DFT results

Within DFT-r2SCAN, CsSnTaS5 [P1, no. 1] is found to have an electronic permittivity of 5.66.
Within DFT-HSE06, K4Nb3SbO12 [Cm, no. 8] is found to have a calculated band gap with spin-orbit coupling of 3.53 eV.
Within DFT-r2SCAN, delafossite CuRhO2 [R-3m, no. 166] is found to have a density of 7.04 g/cm³, an energy above competing phases of -39 meV/atom and a cohesive energy of 4.56 eV/atom.
Within r2SCAN+rVV10, Rb2BaHgSb2 [Pmc21] is found to have a net moment of 0.00 μB per atom.
Within r2SCAN, of the electrons alone, at long wavelengths, Cs2BiReO6 [C2/c, no. 15] is found to have a refractive index of 1.728 and a birefringence of 0.115.
TiBeC [P-6m2, no. 187] was studied in DFT-r2SCAN, where its phonon-limited resistivity at 300 K along the best direction in r2SCAN equals 11.97 μΩ cm, its ratio of the highest to the lowest resistivity by direction in r2SCAN equals 1.08, its phonon-limited resistivity at 77 K by Ziman's formula in r2SCAN equals 0.47 μΩ cm, its rise of the phonon-limited resistivity with temperature at 300 K in r2SCAN equals 0.51 % per K, its Drude lifetime of the electrons at 300 K in r2SCAN equals 86.7 fs and its plasma energy in r2SCAN equals 2.11 eV.
Within DFT-r2SCAN, SrPtH4 [P4/mmm, no. 123] is found to have an energy of formation of -0.47 eV per atom.
LuPd2Si2 [I4/mmm] was studied in DFT-r2SCAN, where its density equals 8.93 g/cm³, its energy above competing phases equals -53 meV/atom, its cohesive energy equals 5.28 eV/atom and its states at Fermi level equals 0.42 per eV per atom.
Within r2SCAN+rVV10 with independent particles and HSE06's gap, InGa2Se3 [Cmcm, no. 63] is found to have an electronic permittivity by independent particles of 7.31, a spread of the onset of absorption between polarisations of 1.19 eV, a limiting solar efficiency of a film 500 nm thick of 23.5 % and an absorption coefficient at 589 nm of 1.61 per μm.
Within r2SCAN+rVV10, CsSbO2 [C2/c, no. 15] is found to have a field gradient Vzz at Sb of -37.66 10²¹ V/m², an asymmetry η of the gradient at Sb of 0.55 and a frequency of ¹²¹Sb's highest NQR line of 140.89 MHz.
BaNiSi3 [I4mm, no. 107] was studied in DFT-r2SCAN, where its energy of formation equals -0.36 eV per atom.
Cd2AuAlTe4 [I-42m, no. 121] was studied in DFT-r2SCAN, where its electronic permittivity by r2SCAN equals 8.84.
Within PBEsol, harmonic, BeHfF6 [P1, no. 1] is found to have a lowest optical phonon at Γ (negative if imaginary) by PBEsol of 101 cm⁻¹, a highest phonon at Γ without the LO shift by PBEsol of 784 cm⁻¹, a lowest phonon among the waves that double the cell (negative if imaginary) by PBEsol of 32 cm⁻¹, a most imaginary phonon (negative, or 0 if there is none) by PBEsol of 0 cm⁻¹, a top of the phonon spectrum by PBEsol of 907 cm⁻¹ and a mean phonon frequency by PBEsol of 349 cm⁻¹.
hexagonal tantalum diboride was studied in DFT-PBEsol, where its rise of pressure for each kelvin at fixed volume and 300 K by PBEsol equals 5.92 MPa/K and its absolute value of the mean linear thermal expansion at 300 K by PBEsol equals 6.4 10⁻⁶/K.
Within r2SCAN+rVV10, AsTeBr [C2/m, no. 12] is found to have a density-of-states mass of the electrons of 0.47 mₑ, an electron mass in the lightest direction of 0.19 mₑ, an electron mass in the heaviest direction of 0.69 mₑ, an electrons' distance to the next band at their edge of 1.37 eV, a density-of-states mass of the holes of 1.42 mₑ and a hole mass in the lightest direction of 0.31 mₑ.
Within G0W0 from r2SCAN, epsilon-vanadium oxyphosphate [Cc, no. 9] is found to have a calculated least direct gap by G0W0 with spin-orbit coupling of 3.76 eV and a calculated excess of the least direct gap over the band gap by G0W0 with spin-orbit coupling of 0.02 eV.